First-principles data

* hydroxylated (101) surface of α-cristobalite SiO₂, 4.9 OH nm⁻², all single silanols, reaction O-HfCl(OH)2* + H2O → O-Hf(OH)3* + HCl (co-reactant's ligand exchange; following O-H* + HfCl4 → O-HfCl3* + HCl and then O-HfCl3* + H2O → O-HfCl2(OH)* + HCl and then O-HfCl2(OH)* + H2O → O-HfCl(OH)2* + HCl; the grafted Hf is bonded to one O and one OH of the surface), 1.63 nm² cell: r2SCAN+rVV10 length of the new Hf-O bond in the product 1.91 Å
* amorphous WO₃ surface bearing 4.1 OH groups per square nanometer, a model of the native oxide on W metal, reaction O-H* + HfCp(OMe)3 → O-Hf(C5H5)(OMe)2* + MeOH (HfCp(OMe)3 = (cyclopentadienyl)trimethoxohafnium), 1.46 nm² cell: r2SCAN+rVV10 (remark: one patch of a glass that a learned potential made) length of the new Hf-O bond in the product 2.13 Å
* OH-terminated amorphous Ta₂O₅ (4.7 OH nm⁻²), reaction O-H* + HfCp(OMe)3 → O-Hf(C5H5)(OMe)2* + MeOH (HfCp(OMe)3 = (cyclopentadienyl)trimethoxohafnium), 1.27 nm² cell: r2SCAN+rVV10 (remark: one patch of a glass that a learned potential made; the slab has a lower form) length of the new Hf-O bond in the product 1.95 Å
* β-Si₃N₄(0001) with 6.0 × 10¹⁴ NH₂/cm² and 6.0 × 10¹⁴ NH/cm², etch step (*N)2HfF2 + H2O(g) → (*N)HfF2(OH) + *NH (H2O breaking the Hf-N back bond; once the site has reacted with 1 HF; Hf in place of the reacting Si atom; the site also has a dative bond to *NH; the site also has a dative bond to *NH2), 1.50 nm² cell: r2SCAN+rVV10 length of the new Hf-O bond in the product 1.93 Å, length of the new N-H bond in the product 1.02 Å
* amorphous HfO2 with 6.7 OH per nm², reaction O-H* + HfCp(NMe2)3 → O-Hf(C5H5)(NMe2)2* + HNMe2 (HfCp(NMe2)3 = (cyclopentadienyl)tris(dimethylamido)hafnium), 1.19 nm² cell: r2SCAN+rVV10 (remark: one patch of a glass that a learned potential made) length of the new Hf-O bond in the product 2.20 Å
* Si0.5Ge0.5(100), with OH on each dimer's Si and H on its Ge, on alternate sides of the row, reaction O-H* + Hf(NMe2)4 → O-Hf(NMe2)3* + HNMe2 (first ligand exchange), 1.22 nm² cell: r2SCAN+rVV10 (remark: one random arrangement of the alloy) length of the new Hf-O bond in the product 1.98 Å
* OH-terminated amorphous TiO₂ (4.1 OH nm⁻²), reaction O-H* + HfCpCl3 → O-Hf(C5H5)Cl2* + HCl (HfCpCl3 = trichloro(cyclopentadienyl)hafnium), 1.46 nm² cell: r2SCAN+rVV10 (remark: one patch of a glass that a learned potential made) length of the new Hf-O bond in the product 2.20 Å
* hydroxylated hexagonal La₂O₃(0001) (10.0 OH nm⁻²), reaction O-H* + O-Hf(C5H5)(NMe2)2* → (O)2Hf(C5H5)(NMe2)* + HNMe2 (later ligand exchange; following O-H* + HfCp(NMe2)3 → O-Hf(C5H5)(NMe2)2* + HNMe2; the grafted Hf is bonded to one O and one OH of the surface), 1.20 nm² cell: r2SCAN+rVV10 length of the new Hf-O bond in the product 2.00 Å
* Cu2O(100) with 5.6 bridging OH per nm² (a model of copper's native oxide), reaction O-H* + HfCpCl3 → O-Hf(C5H5)Cl2* + HCl (HfCpCl3 = trichloro(cyclopentadienyl)hafnium), 1.43 nm² cell: r2SCAN+rVV10 length of the new Hf-O bond in the product 1.91 Å
* hydroxylated m-ZrO₂(1̄11) with 4.5 × 10¹⁴ bridging OH/cm², reaction O-H* + Hf(MeCp)2Me2 → O-Hf(MeCp)2Me* + CH4 (Hf(MeCp)2Me2 = dimethylbis(methylcyclopentadienyl)hafnium), 1.33 nm² cell: r2SCAN+rVV10 length of the new Hf-O bond in the product 1.93 Å